First-principles data

According to r2SCAN, SrAgBiSe3 (space group P2_1/m, monoclinic) has a hole mass (harmonic mean over directions) of 1.233 m_e.
According to r²SCAN+SOC, a (11-20) slab of Y2PTe (space group P6_3/mmc, hexagonal) (slab thickness = 8.1 Å) has a density of states within about 0.2 eV of the Fermi level of 0.488 states/eV per atom.
According to HSEsol, a (11-20) slab of Eu2H3Br (space group P-3m1, trigonal) (slab thickness = 7.9 Å) has an electron affinity of 1.26 eV.
At the r2SCAN level, a freestanding sheet of WSSe (space group Pmma, orthorhombic) (1L) shows a hole mass (harmonic mean over directions) of 0.420 m_e.
According to r2SCAN, a neutral missing Ir atom (10-fold site) in TiIrGe (space group P-62c, hexagonal) (simulation box of 36 atoms) has a mean outward shift of the defect site's first shell of neighbours of -0.047 Å and a largest shift of a host atom of 0.139 Å.
According to rev-vdW-DF2, InSb2S4F (space group C2/m, monoclinic) has a volume of 22.7 Å³/atom.
At the r2SCAN level, Sb4SiSe7S (space group R3m, rhombohedral) shows an energy of formation of -0.32 eV/atom.
According to r2SCAN, the (100) surface of BaIr2As2 (space group I4/mmm) (4.0 Å film) has a work function of 4.43 eV.
At the PBEsol level, the (110) surface of zinc-blende BePo (space group F-43m) (10.3 Å film) shows a surface energy of 0.42 J/m2.
According to LDA, Ti6MoWSi8 (space group Cmmm, orthorhombic) (remark: doubtful: it includes the strain energy of another functional's geometry) has an energy of formation of -0.48 eV/atom.
At the SevenNet-0 (machine-learned potential) level, Zr4AsSeS4 (space group Cm) shows a volume of 22.3 Å³/atom.
At the r2SCAN level, a neutral missing N atom (next to 2 Hf, 2 Nb and 2 Zr) in Hf2ZrNbN4 (space group P4/mmm, tetragonal) (simulation box of 32 atoms) shows a mean outward shift of the defect site's first shell of neighbours of -0.046 Å and a largest shift of a host atom of 0.102 Å.
At the PBEsol level, FeCo3B4 (space group Cm, monoclinic) shows an energy of formation of -0.45 eV/atom.
At the PBEsol level, a (11-20) slab of LaZnPS (space group R-3m, rhombohedral) (slab thickness = 8.6 Å) shows a surface energy of 0.54 J/m2.
At the mTASK level, the (0001) surface of HoH3O3 (space group P63/m) (3.5 Å film) shows an electron affinity of 1.21 eV.
At the r2SCAN level, a neutral Sr interstitial in Sr2IrZn (space group R3m, rhombohedral) (simulation box of 28 atoms) shows a largest shift of a host atom of 0.686 Å.
According to r²SCANh, N substituting for O (site 2 of 2) in Mg2VO3 (space group Immm, orthorhombic) (1/18 substitution) has a calculated widest gap near the Fermi level of 2.391 eV and a calculated gap between filled and empty levels of 0.000 eV.
At the r²SCAN+SOC level, a (110) slab of YPtGa4 (space group Cmcm, orthorhombic) (slab thickness = 8.1 Å) shows a calculated band gap of 0.00 eV.
At the PBEsol level, the (010) surface of BeZnS2 (space group Pmc21) (6.3 Å film) shows a surface energy of 0.56 J/m2.
At the PET-OMat-S (machine-learned potential) level, TaNb4V2N7 (space group P-6m2, hexagonal) shows a shear modulus (Hill average) of 204.9 GPa, a Young's modulus (Hill average) of 505.7 GPa, an elastic constant C11 of 583.6 GPa, an elastic constant C12 of 170.5 GPa, an elastic constant C13 of 156.8 GPa and an elastic constant C33 of 725.9 GPa.
At the AM05 level, a neutral missing In atom (site 2 of 4) in In2GaP2As (space group Pm, monoclinic) (24-atom cell, chemical potentials of the pure elements) (remark: doubtful: it includes the strain energy of another functional's geometry) shows a defect formation energy of 3.85 eV.
At the r2SCAN level, Be substituting for Pt in PtTe (space group R-3m) (1 in 14) (remark: doubtful: it includes the strain energy of another functional's geometry) shows a substitution energy of 1.41 eV.
At the r2SCAN level, a neutral missing Mg atom in MgFe2 (space group P6_3/mmc, hexagonal) (Mg-rich environment, 36 atoms per supercell) shows a defect formation energy of 2.62 eV.
According to v2-sregTM, the neutral H interstitial in CrAl (space group P4/nmm, tetragonal) (simulation box of 32 atoms) has a density of states within about 0.4 eV of the Fermi level of 0.501 states/eV per atom.